DFT results

| Formula | Space group | Functional | Result |
|---|---|---|---|
| Mo2OsIr2N | P3m1 | DFT (r2SCAN) | net magnetic moment μ 0.00 Bohr magnetons per atom |
| Al7Ga3Co2Zr2 | #28 | DFT (r2SCAN) | density 5.23 g/cm^3; energy relative to competing phases 14 meV per atom; cohesive energy 4.38 eV per atom; density of states at the Fermi level 0.28 per eV per atom |